compound & system & functional & remark & result \\
\hline
OH-terminated m-ZrO2(-111) (4.5 bridging OH nm⁻²) & C atom (in C2H7NOZr; bonded to 3 H and N; one of 2 alike) of the adsorbed product of the step (O)2Zr(NMe2)2* + H2O → (O)2Zr(NMe2)(OH)* + HNMe2 (earlier: Zr(NMe2)4 binds at O-H and loses NMe2 as HNMe2, then the grafted group loses NMe2 as HNMe2 to another O-H), at a coverage of 0.75/nm² & r2SCAN ΔSCF on r2SCAN+rVV10 geometries & not checked against measurements; the product may have lower forms & C 1s core-level shift (CLS) vs. gas-phase Zr(NMe2)4 C bonded to 3 H and N, mean of 8 alike atoms -1.18 eV; initial-state part of the C 1s shift (relative to C bonded to 3 H and N in gaseous Zr(NMe2)4, a mean over 8 such atoms) -0.15 eV; final-state (screening) part of the C 1s shift relative to C bonded to 3 H and N in gaseous Zr(NMe2)4, a mean over 8 such atoms -1.03 eV \\
the aqueous reaction SiF3(Ge(SiH3)3) + H2O2 → SiF3(OGe(SiH3)3) + H2O & undissociated molecules at 1 mol/L in pure water, no explicit solvent & LC-ωPBE-D3(BJ)/SMD//B3LYP-D4 & checked against only a few measurements & Gibbs free energy change for the reaction at 25 °C -434.2 kJ mol⁻¹ \\
atomic P on the Mo(100) surface & 1.3 P atoms/nm², most stable site & rev-vdW-DF2 & - & perpendicular height of phosphorus measured from the outermost atoms of the clean surface 1.11 Å; shortest P–Mo distance 2.48 Å; AIM atomic charge q_P -0.88 e \\
CHC(ads) → C2(ads) + H(ads) on NbSi2(10-12) (Si termination, Si precoverage 11.7 nm⁻²) & cell cross-section 1.53 nm^2 & harmonic transition-state theory on RPBE//rev-vdW-DF2 & the surface itself rearranges; the layer rearranges into a lower form than its reference; the layer has a lower arrangement that the search missed; the barrier may be too high, as the path starts above the reactants' lowest state; a lower path, on which other bonds change too, may exist & log10 of the reverse rate coefficient in s⁻¹ per surface site at 300 °C, for unit coverages of the reacting species 0.2 \\
a-In–Ga–Zn–O with cation ratio In:Ga:Zn = 1:2:1 & O atom (of those within 4 Å) whose 1s level changes most at an O vacancy (charge +2) & r2SCAN ΔSCF & not checked against measurements; a learned potential made the glass; some sites aren't minima in HSE06; some sites include a lasting rearrangement of the glass & 1σ spread of the O 1s core-level binding-energy shift over 34 sites 0.43 eV \\
Al(dmap)I2 adsorbed on Al/Cu-terminated η2-CuAl(001) (axes b < c < a) & dmap: 1-dimethylamino-2-propoxide & optB88-vdW//rev-vdW-DF2 & the same calculation in rev-vdW-DF2 missed its lab check; some starts fell apart, so it may be short-lived & adsorption energy E_ads (negative = bound) -2.56 eV; ΔE_f relative to Al(s), CH4(g), H2O(g), NH3(g), HI(g) and H2(g) -2.12 eV \\
gaseous cod & name: 1,5-cyclooctadiene & binary-encounter-Bethe (BEB) theory on G0W0 levels//ωB97X-D3(BJ) & not checked against measurements & electron kinetic energy at the ionisation cross-section peak (E_peak) 72 eV \\
Ge(110), each top Ge atom capped by one H, after adsorption of 4.4 H nm⁻² & removal of one surface atom as GeH3(g), 1.36 nm^2 surface supercell & HSE06//r2SCAN+rVV10 & not checked against measurements; a rebuilt layer, which a real surface needn't reach; an upper bound & removal energy at the easiest site found, with any ligands taken from the surface 2.53 eV \\